Computed values

compound  symmetry  system  theory  remark  result
the reaction 3 MoBr4(g) + SiCl4(g) + 8 H2(g) → Mo3Si(s) + 12 HBr(g) + 4 HCl(g)  -  -  r2SCAN+rVV10//rev-vdW-DF2  this method missed its lab check, putting depositions too far uphill  ZPE-uncorrected reaction energy (electronic energies only) 5.45 eV; Gibbs free energy of reaction at 200 °C and 1 bar partial pressure of each gas 2.73 eV; Gibbs free energy of reaction at 300 °C and 1 bar partial pressure of each gas 2.18 eV; Gibbs free energy of reaction at 400 °C and 1 bar partial pressure of each gas 1.66 eV
cyclo[CH2CHCHCHCHCH]* decomposition to C6H6* and adsorbed atomic hydrogen on the (111) surface of copper  -  -  harmonic transition-state theory on r2SCAN+rVV10//rev-vdW-DF2  the same calculation in rev-vdW-DF2 missed its lab check on barriers  log₁₀ of the forward rate constant kf (s⁻¹) at 200 °C 7.7; log₁₀ of the forward rate constant kf (s⁻¹) at 300 °C 8.8; log₁₀ of the forward rate constant kf (s⁻¹) at 400 °C 9.7; log10 of the site-normalized backward rate constant in s⁻¹ at unit coverages, 300 °C 3.0
amorphous InGaZnO4 quenched at 270 K/ps  -  Ga atom (bonded to 4 O at 1.83 to 1.87 Å), defect-free, quenched sample 5  r2SCAN with semicore states  such values missed their lab check; a learned potential made the glass  nuclear quadrupole coupling constant C_Q of ⁷¹Ga -14.0 MHz
bare Ru(0001)  -  RuO4 adsorbed on a full inhibitor layer of 1,3-dimethylimidazol-2-ylidene (bound by IMe → C5H7N2* + ½ H2; 3.8 per nm²), 1.57 nm² cell, gas at 10 Pa  transition-state theory on r2SCAN+rVV10  not checked against measurements; the adsorbed precursor is ionized, so this holds only at about one per cell; with estimated vibrations  log10(equilibrium coverage) of the molecularly adsorbed species at 250 °C, as a fraction of sites and with reactions neglected 0.0
a-Si3N4 with 4.3 NH2/nm² and 4.3 NH/nm²  -  reaction N-H* + MoO2(acac)2 → N-MoO2(acac)* + Hacac (MoO2(acac)2 = bis(acetylacetonato)dioxomolybdenum), 2.33 nm² cell, gas at 10 Pa  transition-state theory on r2SCAN+rVV10  not checked against measurements; its edge-sharing tetrahedra may be unusually reactive; one patch of a glass that a learned potential made; the slab has a lower form  activation energy from the local Arrhenius slope for gaseous product desorption at 250 °C 0.68 eV; log10 A (s⁻¹) for desorption of the gaseous product at 250 °C 18.3; log10 k in s⁻¹ for the product desorption step at 250 °C 11.8
interstitial F at the coincidence interface of tetragonal MoSi2(110) with Ti-terminated TiN(111)  -  one solute atom per 0.71 nm², matched at 4:9 surface cells, rotated by 0.1°, TiN strained by 0.9% and 0.6%  r2SCAN meta-GGA  this method missed its lab check; an idealized interface, with no sites tried inside the TiN; the conductor would break within itself first  ΔW_sep per solute atom (Rice-Wang), solute on the TiN fracture surface, negative for embrittlement -3.73 eV; solute-induced change in the work of separation per unit area, with the solute left on the TiN fracture surface -0.84 J/m²
gaseous AlMe2(NEt2)  -  name: (diethylamido)dimethylaluminium  r2SCAN-D4//ωB97X-D3(BJ)  not checked against measurements  adiabatic IE 7.17 eV
CH2 adsorbed on the Hf/N-terminated HfN(100) surface  -  -  rev-vdW-DF2  this method missed its lab check; the program warned about an electronic state  formation energy (reference species: CH4(g), H2(g)) 1.08 eV
a-SiBCN containing 8 at.% H (Si28B24N54C8H10 cell)  -  one CO2 molecule, at one cell's lowest site, centred 2.62 Å from the nearest atom of the undisturbed glass, closest contact O to H 2.07 Å, at rest  r2SCAN+rVV10  the glass is a bond-switching model; for the intact gas, which may also react with the glass  largest harmonic wavenumber of the guest species with the host immobilized 2410 cm⁻¹; 2nd highest guest harmonic frequency in the frozen-host approximation 1350 cm⁻¹; 3rd highest harmonic vibrational wavenumber of the guest in the rigid glass 620 cm⁻¹; 4th highest harmonic frequency from the guest-only partial Hessian 580 cm⁻¹; 5th highest harmonic frequency from the guest-only partial Hessian 170 cm⁻¹; 6th highest harmonic frequency from the guest-only partial Hessian 160 cm⁻¹
Mo3Al  Pm-3n  interstitial Mo, in an open site, not as a dumbbell, lowest such form found  r2SCAN + dilute-defect thermodynamics with r2SCAN vibrations  not checked against measurements  log10 ceq (per lattice site) at 400 °C, stoichiometric composition -52.0; log10 of the equilibrium defect concentration per lattice site at 400 °C with 0.2 at.% excess Al -53.7; log10 of the equilibrium defect concentration per lattice site at 400 °C with 0.2 at.% excess Mo -50.3
gas-phase reaction InMe2(NEt2) → InMe2(NHEt) + C2H4  -  -  CCSD(T)//PBE0-D3(BJ)  not checked against measurements  reaction enthalpy at 298 K 72.2 kJ/mol
(-111)-oriented monoclinic HfO2 after surface hydroxylation (2.3 × 10¹⁴ terminal and 2.3 × 10¹⁴ bridging OH groups/cm²)  -  surface O atom (bonded to 3 Hf, and to C of the adsorbate; 1.5 Å below the adsorbate-free surface's top heavy atom) beside intact adsorbed CO2, coverage 0.76 per nm²  HSE06 ΔSCF on r2SCAN+rVV10 geometries  its lab check passed, but had no case like this; at best metastable, as a reacted form is lower  O 1s XPS binding energy referred to the vacuum level of the surface before adsorption and calibrated to a single measured peak 537.31 eV; O 1s relative binding energy (substrate line set to zero) 2.11 eV
the reaction Ti(N(CH3)2)* → Ti* + N(CH3)2* on N/Ti-terminated TiN(100)  -  -  rev-vdW-DF2  an earlier saddle may be higher  dTS(Ti-C), breaking bond 3.04 Å; magnitude of the TS imaginary frequency with the slab atoms held fixed 68 cm⁻¹; q_Bader(ads) at the TS 0.00 e; zero-point vibrational energy correction to the forward reaction barrier -0.06 eV
OH⁻ attack on a Si(CH2SiH3)(OH)2-NHSiH3 cluster representing SiCN with Si–N bond rupture in aqueous medium  -  3 further explicit waters, etchant at 1 mol/L, associative path  ωB97M-V/SMD//B3LYP-D4  this method missed its lab check  relative Gibbs energy of the pre-reactive complex (25 °C, separated reactants as zero) -10.4 kJ/mol; Gibbs free energy of the first transition state (Si-O bond formation) relative to the separated reactants at 25 °C 52.7 kJ/mol; ΔG(INT) vs. separated reactants (adduct, 25 °C) 27.5 kJ/mol; Gibbs free energy ΔG at 25 °C of the second transition state, in which the Si–N bond breaks and H is transferred, referenced to infinitely separated reactants 62.9 kJ/mol; relative Gibbs energy of the post-reaction complex (25 °C, separated reactants as zero) -40.6 kJ/mol
single gas-phase pair of neutral Si and I atoms  -  lowest electronic state found, classical scattering by the repulsive part of the potential, by centre-of-mass energy  scalar-relativistic ωB97M-V  not checked against measurements  transport cross section at 100 eV 4.39 Å²; transport cross section at 300 eV 2.52 Å²; transport cross section at 1000 eV 1.28 Å²; transport cross section at 3000 eV 0.603 Å²
the reaction SiClF2* → SiF2* + Cl* on Si-terminated TaSi2(10-12)  -  -  optB88-vdW//rev-vdW-DF2  the same calculation in rev-vdW-DF2 missed its lab check  activation energy from the adsorbed reactant 0.29 eV
gas-phase dissociative ionization e⁻ + P(OMe)3 → P(OMe)2 + OCH3⁺ (rearranged) + 2 e⁻  -  -  B2GP-PLYP-D3(BJ)//ωB97X-D3(BJ)  not checked against measurements  thermochemical onset at 0 K 11.07 eV
elementary step Al(C2H5)2I* → Al(C2H5)2* + I* at the Al/Sc-terminated (111) surface of Al3Sc  -  -  optB88-vdW//rev-vdW-DF2  the same calculation in rev-vdW-DF2 missed its lab check; an adsorbate has partly split; no saddle, as the path falls straight to the products  energy of the highest point on the proposed path relative to the adsorbed reactant 0.05 eV
non-crystalline In–Ga–Zn oxide with [In]:[Ga]:[Zn] = 1:1:2  -  hydroxyl's O at interstitial H (charge +1)  r2SCAN with half a core hole  such values missed their lab check; a learned potential made the glass; some sites include a lasting rearrangement of the glass  onset energy E_onset of the O K absorption edge at 0.25 Mb (average of 16 site values, 1 eV broadening, calibrated against the measured ZnO peak) 533.77 eV; photon energy at which the O K-edge absorption cross-section rises to 0.25 Mb (lowest of 16 sites, 1 eV broadening, calibrated on the experimental ZnO peak) 532.90 eV; oxygen K-edge X-ray absorption threshold, highest of 16 sites, taken where the cross section reaches 0.25 Mb with 1 eV broadening and calibration against the measured peak of ZnO 534.55 eV; 1σ(E_onset) for O K-edge absorption over 16 sites 0.51 eV; O K-edge absorption onset averaged over the 3 sites bonded to 1 Ga and 1 Zn (0.25 Mb threshold, 1 eV broadening, calibrated to the measured ZnO peak) 534.17 eV; O K-edge absorption onset averaged over the 4 sites bonded to 2 In and 1 Zn (0.25 Mb threshold, 1 eV broadening, calibrated to the measured ZnO peak) 533.37 eV
clean Si0.5Ge0.5(100)-p(2×2) with buckled dimers and adsorbed BF3  -  coverage 0.82 per nm², reacted: split into BF2 (on Ge) and F (on Si), 1 B-F bond opened  ωB97M-V//r2SCAN+rVV10  the same calculation in r2SCAN+rVV10 missed its lab check; one random arrangement of the alloy; other products may be lower  reactive adsorption energy relative to the gas-phase molecule (negative = exothermic) -1.38 eV
the gas-phase dissociative ionization e⁻ + Nb(NtBu)Cl2 → NbCl2⁺ + NtBu + 2 e⁻  -  -  PBE0-D3(BJ)//ωB97X-D3(BJ)  not checked against measurements  thermochemical onset at 0 K 13.26 eV
Hf0.5Zr0.5O2 (polar orthorhombic, No. 29) doped with Ca and Nb on 6.25% and 12.5% of the cation sites respectively  -  stress-free, one quasi-random Hf13Zr13Nb4Ca2O64 cell, uniform polarization reversal with the polar and spacer layers swapping roles  r2SCAN+rVV10  this method missed its lab check; real films switch at far lower fields  Ec,int from the path's maximum slope, forward direction 9.9 MV/cm; intrinsic coercive field from max. dE/dP along the path, backward switching 9.9 MV/cm
clean Ir(111)  -  reaction ZnEt* → Zn* + Et* (further dissociation; following ZnEt2 → ZnEt* + Et*; the grafted Zn is bonded to three Ir of the surface), 1.02 nm² cell  transition-state theory on RPBE//r2SCAN+rVV10  not checked against measurements  log10 of the rate constant in s⁻¹ at 100 °C 0.9; log10 of the rate constant in s⁻¹ at 200 °C 3.1; log10 of the rate constant in s⁻¹ at 300 °C 4.5; log10 of the rate constant in s⁻¹ at 400 °C 5.5
boron phosphide  F-43m, #216  S substituting for P at the (111) coherent twin boundary, a rotation twin, charge +1, relative to its site in the bulk on the polar fault's lower-energy side  PBEsol on rescaled r2SCAN geometries (VASP)  not checked against measurements; uncertain by about 0.005 eV from the potential step across the fault  site energy ΔE in a hexagonal (h) stacking environment, 1.0 Å from the centre of the planar defect towards the cation-terminated face 0.060 eV; site energy at 1.6 Å from the fault center toward the anion face (cubic stacking) 0.017 eV; site energy at 4.3 Å from the fault center toward the anion face (cubic stacking) -0.003 eV
thermal ALD of TiAl on Al-terminated γ-TiAl(110) from TiCl4, then Al(N(CH3)2)3, then H2  -  doses: 10 Pa for 2 s then 100 Pa for 10 s then 100 Pa for 10 s, with 5 s purges  a mean-field microkinetic model on r2SCAN+rVV10//rev-vdW-DF2 (worse than guessing on published processes)  this model missed its lab check; saturation is unsure, as dense layers rebuild the surface; the slab's lower magnetic state isn't used; no growth of TiAl, with solid TiC favoured; that may be false, as this functional puts deposition too far uphill; not yet steady  net growth per cycle (GPC) of Al at 100 °C 0.00 atoms/nm²; net growth per cycle (GPC) of Ti at 100 °C 0.00 atoms/nm²
zinc-blende indium phosphide  F-43m, #216  indium monovacancy (V_In), charge -3  HSE06 (partly with r2SCAN force constants) + T-matrix  not checked against measurements; the defect's scattering is probably a little low; a weak resonance can come from the cell's size; the change in the bonds probably reaches beyond the atoms calculated; from a small supercell, whose images affect the defect strongly; a lower structure may have been missed; this charge state may not be the stable one  phonon frequency at the scattering resonance 3.1 THz
non-crystalline In–Ga–Zn oxide with [In]:[Ga]:[Zn] = 4:2:3  -  O atom (bonded to 2 In and 2 Zn; 3.59 Å from the defect) at an O vacancy (charge +2; the missing O was bonded to 1 Ga and 2 Zn; nearest metals Zn at 2.0 Å, Ga at 2.1 Å, Zn at 2.3 Å, In at 3.5 Å and Ga at 3.6 Å)  r2SCAN meta-GGA  such values missed their lab check; a learned potential made the glass  oxygen-17 quadrupolar coupling C_Q 3.05 MHz; electric field gradient asymmetry parameter 0.86
single gas-phase pair of neutral Mn and As atoms  -  lowest electronic state found, head-on collision, by centre-of-mass energy  scalar-relativistic PBE0  not checked against measurements  distance of closest approach at 1000 eV 0.544 Å; distance of closest approach at 3000 eV 0.384 Å
third intermediate in the aqueous cleavage of the Si-N bond of Si(NH2)2-NH in the ring Si(NH2)2NH(SiH2NH)2 (a cluster model of silicon nitride) by F⁻  -  3 further explicit waters, etchant at 1 mol/L, associative path; at this point: adduct  B3LYP-D4/C-PCM  -  r(Si–N_leaving) 2.041 Å; Si–F bond distance (new bond) 1.733 Å; angle subtended at the central atom by the added group and the leaving group 177 deg
half-Heusler MgPtSb  F-43m  (111) top surface, current in that plane and perpendicular to [10-1], single crystal with fully diffuse surfaces  r2SCAN + a Boltzmann size-effect model  not checked against measurements; its bulk resistivity comes from a calculation that missed its lab check  295 K resistivity of a square nanowire, 5 nm × 5 nm cross-section 33.6 μΩ cm; 295 K resistivity of a square nanowire, 10 nm × 10 nm cross-section 22.4 μΩ cm; 295 K resistivity of a square nanowire, 20 nm × 20 nm cross-section 16.8 μΩ cm
rhenium  P63/mmc, #194  Si substituting for Re at the I2 intrinsic stacking fault on (0001)  r2SCAN meta-GGA  -  silicon Bader net charge at the nearest site to the fault plane 0.01 e; d_min(Si–X) at the site nearest the fault plane, X = any neighboring atom 2.749 Å; Bader charge of Si far from the fault -0.05 e; distance between Si and its closest neighboring atom, far from the fault 2.736 Å; relaxation volume far from the fault -1.7 Å^3
H_i in a-In-Zn-O (In:Zn = 1:2)  -  charge -1, as a hydroxyl whose O is bonded to Zn at 1.93 Å, Zn at 2.00 Å, with the next O 2.61 Å from H  r2SCAN meta-GGA  a learned potential made the glass; this method's wavenumbers just missed their lab check  O-H stretching vibration wavenumber without anharmonic correction 3787 cm⁻¹; oxygen–hydrogen bond length 0.962 Å; Bader charge of H 0.54 e